First-principles data

Compound & System & Functional & Remark & Result \\
\hline
single gas-phase pair of neutral Ne and W atoms & lowest electronic state found, head-on collision, vs. center-of-mass energy & scalar-relativistic LDA & not checked against measurements; lacks spin-orbit coupling, which matters here & internuclear separation at closest approach for E = 1 eV 2.016 angstrom; internuclear separation at closest approach for E = 3 eV 1.698 angstrom; internuclear separation at closest approach for E = 10 eV 1.444 angstrom; internuclear separation at closest approach for E = 30 eV 1.207 angstrom; internuclear separation at closest approach for E = 100 eV 0.936 angstrom; internuclear separation at closest approach for E = 300 eV 0.716 angstrom \\
single gas-phase pair of neutral B and Ca atoms & lowest electronic state found, head-on collision, vs. center-of-mass energy & scalar-relativistic PBE0 & not checked against measurements & internuclear separation at closest approach for E = 1000 eV 0.302 angstrom; internuclear separation at closest approach for E = 3000 eV 0.1757 angstrom \\
an isolated pair of neutral Xe and Tl atoms & lowest electronic state found, head-on collision, by centre-of-mass energy & scalar-relativistic ωB97M-V & not checked against measurements & internuclear separation at closest approach for E = 300 eV 1.056 angstrom; internuclear separation at closest approach for E = 1000 eV 0.789 angstrom; internuclear separation at closest approach for E = 3000 eV 0.578 angstrom \\
single gas-phase pair of neutral He and B atoms & lowest electronic state found, head-on collision, vs. center-of-mass energy & scalar-relativistic MP2 & not checked against measurements & internuclear separation at closest approach for E = 1000 eV 0.0921 angstrom \\
an isolated pair of neutral Cu and Os atoms & lowest electronic state found, head-on collision, by centre-of-mass energy & scalar-relativistic Hartree-Fock & not checked against measurements; lacks spin-orbit coupling, which matters here & internuclear separation at closest approach for E = 1 eV 2.150 angstrom; internuclear separation at closest approach for E = 3 eV 1.926 angstrom; internuclear separation at closest approach for E = 10 eV 1.641 angstrom; internuclear separation at closest approach for E = 30 eV 1.374 angstrom; internuclear separation at closest approach for E = 100 eV 1.092 angstrom \\
Mn + Mn system (two neutral atoms in free space) & lowest electronic state found, head-on collision, vs. center-of-mass energy & scalar-relativistic r2SCAN & not checked against measurements & internuclear separation at closest approach for E = 1000 eV 0.510 angstrom; internuclear separation at closest approach for E = 3000 eV 0.3501 angstrom \\
single gas-phase pair of neutral Xe and Os atoms & lowest electronic state found, head-on collision, vs. center-of-mass energy & scalar-relativistic ωB97M-V & not checked against measurements; lacks spin-orbit coupling, which matters here & internuclear separation at closest approach for E = 1 eV 2.481 angstrom; internuclear separation at closest approach for E = 3 eV 2.122 angstrom; internuclear separation at closest approach for E = 10 eV 1.842 angstrom; internuclear separation at closest approach for E = 30 eV 1.575 angstrom; internuclear separation at closest approach for E = 100 eV 1.283 angstrom \\
single gas-phase pair of neutral He and Cu atoms & lowest electronic state found, head-on collision, vs. center-of-mass energy & scalar-relativistic ωB97M-V & not checked against measurements & internuclear separation at closest approach for E = 1 eV 1.490 angstrom; internuclear separation at closest approach for E = 3 eV 1.217 angstrom; internuclear separation at closest approach for E = 10 eV 0.975 angstrom; internuclear separation at closest approach for E = 30 eV 0.764 angstrom; internuclear separation at closest approach for E = 100 eV 0.536 angstrom; internuclear separation at closest approach for E = 300 eV 0.364 angstrom \\
single gas-phase pair of neutral He and Mo atoms & lowest electronic state found, head-on collision, vs. center-of-mass energy & scalar-relativistic ωB97M-V & not checked against measurements & internuclear separation at closest approach for E = 1 eV 1.825 angstrom; internuclear separation at closest approach for E = 3 eV 1.469 angstrom; internuclear separation at closest approach for E = 10 eV 1.159 angstrom; internuclear separation at closest approach for E = 30 eV 0.900 angstrom; internuclear separation at closest approach for E = 100 eV 0.637 angstrom; internuclear separation at closest approach for E = 300 eV 0.443 angstrom \\
an isolated pair of neutral Al and Ge atoms & lowest electronic state found, head-on collision, by centre-of-mass energy & scalar-relativistic MP2 & not checked against measurements & internuclear separation at closest approach for E = 1 eV 1.793 angstrom; internuclear separation at closest approach for E = 3 eV 1.680 angstrom; internuclear separation at closest approach for E = 10 eV 1.466 angstrom; internuclear separation at closest approach for E = 30 eV 1.198 angstrom; internuclear separation at closest approach for E = 100 eV 0.904 angstrom; internuclear separation at closest approach for E = 300 eV 0.688 angstrom \\
single gas-phase pair of neutral Ne and Sc atoms & lowest electronic state found, head-on collision, vs. center-of-mass energy & scalar-relativistic MP2 & not checked against measurements & internuclear separation at closest approach for E = 1 eV 1.987 angstrom; internuclear separation at closest approach for E = 3 eV 1.665 angstrom; internuclear separation at closest approach for E = 10 eV 1.381 angstrom; internuclear separation at closest approach for E = 30 eV 1.121 angstrom; internuclear separation at closest approach for E = 100 eV 0.813 angstrom; internuclear separation at closest approach for E = 300 eV 0.591 angstrom \\
Sb + Sb system (two neutral atoms in free space) & lowest electronic state found, head-on collision, vs. center-of-mass energy & scalar-relativistic PBE0 & not checked against measurements & internuclear separation at closest approach for E = 1 eV 2.012 angstrom; internuclear separation at closest approach for E = 3 eV 1.933 angstrom; internuclear separation at closest approach for E = 10 eV 1.767 angstrom; internuclear separation at closest approach for E = 30 eV 1.540 angstrom; internuclear separation at closest approach for E = 100 eV 1.252 angstrom; internuclear separation at closest approach for E = 300 eV 1.001 angstrom \\
single gas-phase pair of neutral Cu and Ru atoms & lowest electronic state found, head-on collision, vs. center-of-mass energy & scalar-relativistic LDA & not checked against measurements & internuclear separation at closest approach for E = 1 eV 1.708 angstrom; internuclear separation at closest approach for E = 3 eV 1.635 angstrom; internuclear separation at closest approach for E = 10 eV 1.473 angstrom; internuclear separation at closest approach for E = 30 eV 1.273 angstrom; internuclear separation at closest approach for E = 100 eV 1.035 angstrom; internuclear separation at closest approach for E = 300 eV 0.815 angstrom \\
single gas-phase pair of neutral Zr and Tc atoms & lowest electronic state found, head-on collision, vs. center-of-mass energy & scalar-relativistic CCSD(T) & not checked against measurements; less sure, as one determinant describes the pair poorly & internuclear separation at closest approach for E = 1 eV 1.619 angstrom; internuclear separation at closest approach for E = 3 eV 1.574 angstrom; internuclear separation at closest approach for E = 10 eV 1.475 angstrom; internuclear separation at closest approach for E = 3000 eV 0.4732 angstrom \\
single gas-phase pair of neutral Co and Nb atoms & lowest electronic state found, head-on collision, vs. center-of-mass energy & scalar-relativistic r2SCAN & not checked against measurements & internuclear separation at closest approach for E = 300 eV 0.796 angstrom; internuclear separation at closest approach for E = 1000 eV 0.597 angstrom; internuclear separation at closest approach for E = 3000 eV 0.4172 angstrom \\
single gas-phase pair of neutral H and Br atoms & lowest electronic state found, head-on collision, vs. center-of-mass energy & scalar-relativistic Hartree-Fock & not checked against measurements & internuclear separation at closest approach for E = 1000 eV 0.1702 angstrom; internuclear separation at closest approach for E = 3000 eV 0.0887 angstrom \\
single gas-phase pair of neutral Ca and Ta atoms & lowest electronic state found, head-on collision, vs. center-of-mass energy & scalar-relativistic r2SCAN & not checked against measurements; lacks spin-orbit coupling, which matters here & internuclear separation at closest approach for E = 1 eV 2.011 angstrom; internuclear separation at closest approach for E = 3 eV 1.845 angstrom; internuclear separation at closest approach for E = 10 eV 1.605 angstrom; internuclear separation at closest approach for E = 30 eV 1.358 angstrom; internuclear separation at closest approach for E = 100 eV 1.076 angstrom \\
single gas-phase pair of neutral Ti and Kr atoms & lowest electronic state found, head-on collision, vs. center-of-mass energy & scalar-relativistic PBE0 & not checked against measurements & internuclear separation at closest approach for E = 1 eV 2.290 angstrom; internuclear separation at closest approach for E = 3 eV 2.002 angstrom; internuclear separation at closest approach for E = 10 eV 1.678 angstrom; internuclear separation at closest approach for E = 30 eV 1.383 angstrom; internuclear separation at closest approach for E = 100 eV 1.065 angstrom; internuclear separation at closest approach for E = 300 eV 0.807 angstrom \\
single gas-phase pair of neutral Sr and Pb atoms & lowest electronic state found, head-on collision, vs. center-of-mass energy & scalar-relativistic LDA & not checked against measurements & internuclear separation at closest approach for E = 300 eV 0.985 angstrom; internuclear separation at closest approach for E = 1000 eV 0.732 angstrom; internuclear separation at closest approach for E = 3000 eV 0.531 angstrom \\
single gas-phase pair of neutral Ge and Hf atoms & lowest electronic state found, head-on collision, vs. center-of-mass energy & scalar-relativistic CCSD(T) & not checked against measurements; lacks spin-orbit coupling, which matters here & internuclear separation at closest approach for E = 30 eV 1.391 angstrom; internuclear separation at closest approach for E = 100 eV 1.124 angstrom \\
single gas-phase pair of neutral Na and Rb atoms & lowest electronic state found, head-on collision, vs. center-of-mass energy & scalar-relativistic r2SCAN & not checked against measurements & internuclear separation at closest approach for E = 1000 eV 0.4726 angstrom; internuclear separation at closest approach for E = 3000 eV 0.3087 angstrom \\
single gas-phase pair of neutral Cl and Sr atoms & lowest electronic state found, head-on collision, vs. center-of-mass energy & scalar-relativistic MP2 & not checked against measurements & internuclear separation at closest approach for E = 1000 eV 0.537 angstrom; internuclear separation at closest approach for E = 3000 eV 0.3623 angstrom \\
single gas-phase pair of neutral Kr and Tl atoms & lowest electronic state found, head-on collision, vs. center-of-mass energy & scalar-relativistic MP2 & not checked against measurements; lacks spin-orbit coupling, which matters here & internuclear separation at closest approach for E = 1 eV 2.545 angstrom; internuclear separation at closest approach for E = 3 eV 2.234 angstrom; internuclear separation at closest approach for E = 10 eV 1.875 angstrom; internuclear separation at closest approach for E = 30 eV 1.556 angstrom; internuclear separation at closest approach for E = 100 eV 1.231 angstrom \\
an isolated pair of neutral P and Ta atoms & lowest electronic state found, head-on collision, by centre-of-mass energy & scalar-relativistic CCSD(T) & not checked against measurements; lacks spin-orbit coupling, which matters here & internuclear separation at closest approach for E = 1 eV 1.692 angstrom; internuclear separation at closest approach for E = 3 eV 1.639 angstrom; internuclear separation at closest approach for E = 10 eV 1.511 angstrom; internuclear separation at closest approach for E = 30 eV 1.309 angstrom; internuclear separation at closest approach for E = 300 eV 0.804 angstrom \\
single gas-phase pair of neutral Sn and Sb atoms & lowest electronic state found, head-on collision, vs. center-of-mass energy & scalar-relativistic PBE0 & not checked against measurements & internuclear separation at closest approach for E = 1 eV 2.038 angstrom; internuclear separation at closest approach for E = 3 eV 1.943 angstrom; internuclear separation at closest approach for E = 10 eV 1.759 angstrom; internuclear separation at closest approach for E = 30 eV 1.524 angstrom; internuclear separation at closest approach for E = 100 eV 1.242 angstrom; internuclear separation at closest approach for E = 300 eV 0.996 angstrom \\
single gas-phase pair of neutral Zn and Lu atoms & lowest electronic state found, head-on collision, vs. center-of-mass energy & scalar-relativistic LDA & not checked against measurements & internuclear separation at closest approach for E = 1 eV 2.133 angstrom; internuclear separation at closest approach for E = 3 eV 1.935 angstrom; internuclear separation at closest approach for E = 10 eV 1.632 angstrom; internuclear separation at closest approach for E = 30 eV 1.362 angstrom; internuclear separation at closest approach for E = 100 eV 1.091 angstrom; internuclear separation at closest approach for E = 300 eV 0.862 angstrom \\
an isolated pair of neutral Ge and Tc atoms & lowest electronic state found, head-on collision, by centre-of-mass energy & scalar-relativistic CCSD(T) & not checked against measurements & internuclear separation at closest approach for E = 1 eV 1.782 angstrom; internuclear separation at closest approach for E = 3 eV 1.708 angstrom; internuclear separation at closest approach for E = 10 eV 1.560 angstrom; internuclear separation at closest approach for E = 30 eV 1.356 angstrom; internuclear separation at closest approach for E = 100 eV 1.092 angstrom; internuclear separation at closest approach for E = 300 eV 0.849 angstrom \\
single gas-phase pair of neutral He and O atoms & lowest electronic state found, head-on collision, vs. center-of-mass energy & scalar-relativistic CCSD(T) & not checked against measurements & internuclear separation at closest approach for E = 1000 eV 0.1226 angstrom; internuclear separation at closest approach for E = 3000 eV 0.0556 angstrom \\
single gas-phase pair of neutral Nb and La atoms & lowest electronic state found, head-on collision, vs. center-of-mass energy & scalar-relativistic r2SCAN & not checked against measurements; r2SCAN's free La atom has a configuration that isn't the lowest in CCSD(T) & internuclear separation at closest approach for E = 1 eV 1.864 angstrom; internuclear separation at closest approach for E = 3 eV 1.800 angstrom; internuclear separation at closest approach for E = 10 eV 1.664 angstrom; internuclear separation at closest approach for E = 30 eV 1.477 angstrom; internuclear separation at closest approach for E = 100 eV 1.220 angstrom \\
single gas-phase pair of neutral Mn and Cs atoms & lowest electronic state found, head-on collision, vs. center-of-mass energy & scalar-relativistic Hartree-Fock & not checked against measurements & internuclear separation at closest approach for E = 1 eV 3.086 angstrom; internuclear separation at closest approach for E = 3 eV 2.432 angstrom; internuclear separation at closest approach for E = 10 eV 1.903 angstrom; internuclear separation at closest approach for E = 30 eV 1.489 angstrom; internuclear separation at closest approach for E = 100 eV 1.141 angstrom; internuclear separation at closest approach for E = 300 eV 0.879 angstrom \\
an isolated pair of neutral Tc and Cs atoms & lowest electronic state found, head-on collision, by centre-of-mass energy & scalar-relativistic PBE0 & not checked against measurements & internuclear separation at closest approach for E = 1000 eV 0.716 angstrom; internuclear separation at closest approach for E = 3000 eV 0.515 angstrom \\
single gas-phase pair of neutral Ca and Nb atoms & lowest electronic state found, head-on collision, vs. center-of-mass energy & scalar-relativistic r2SCAN & not checked against measurements & internuclear separation at closest approach for E = 1 eV 1.991 angstrom; internuclear separation at closest approach for E = 3 eV 1.829 angstrom; internuclear separation at closest approach for E = 10 eV 1.582 angstrom; internuclear separation at closest approach for E = 30 eV 1.336 angstrom; internuclear separation at closest approach for E = 100 eV 1.051 angstrom; internuclear separation at closest approach for E = 300 eV 0.811 angstrom \\